Ca2 In2 N1 Sr2 (I4$_1$/amd, tetragonal); PBEsol; energy of formation: -0.63 eV/atom